NpEuO4 (space group #166) / DFT-r2SCAN / formation energy -3.38 eV per atom
AgPd5P2 (space group #71) / DFT-r2SCAN / formation energy -0.40 eV per atom